DFT results

La-Ag-Ga compound LaAg<sub>3</sub>Ga (Cm, #8) / r2SCAN / states at the Fermi level: 0.42 per eV per atom
C<sub>36</sub>H<sub>26</sub>Cl<sub>2</sub>N<sub>2</sub>O<sub>8</sub> (P-1, #2) / r2SCAN+rVV10 / electrons per atom (filled shells, C 2p): 2.6 / band centre from the valence band top (filled shells, C 2p): -5.13 eV / electrons per atom (filled shells, H 1s): 0.6 / band centre from the valence band top (filled shells, H 1s): -6.32 eV / electrons per atom (filled shells, O 2p): 4.7 / band centre from the valence band top (filled shells, O 2p): -3.55 eV
indium molybdenum selenide InMo<sub>3</sub>Se<sub>3</sub> (P6<sub>3</sub>/m, #176) / r2SCAN+rVV10 / mean Bader charge (In): 0.68 e / mean Bader charge (Mo): 0.64 e / mean Bader charge (Se): -0.86 e
KNbOI<sub>4</sub> (C2, #5) / r2SCAN+rVV10 / mean electron effective mass: 1.50 m_e
iron nickel boride Fe<sub>2</sub>NiB (I-4, #82) / r2SCAN / plasma frequency: 3.18 eV / rms Fermi velocity: 2.48 ×10⁵ m/s / resistivity times mean free path: 16.5 ×10⁻¹⁶ Ω m² / lowest plasma frequency: 2.99 eV / highest plasma frequency: 3.54 eV / resistivity times mean free path along best axis: 14.0 ×10⁻¹⁶ Ω m²
La-Cu-Au compound La<sub>2</sub>CuAu<sub>3</sub> (Pmm2, #25) / r2SCAN / states at the Fermi level: 0.65 per eV per atom
strontium calcium gold arsenide SrCaAu<sub>2</sub>As<sub>2</sub> (P-3m1, #164) / r2SCAN / calculated band gap: 0.00 eV
Sr3PdGa2 (Pnma) / r2SCAN / field gradient Vzz (Pd): 7.07 ×10²¹ V/m² / field gradient's asymmetry (Pd): 0.12 / quadrupole coupling size (Pd): 113 MHz / highest NQR line (Pd): 33.8 MHz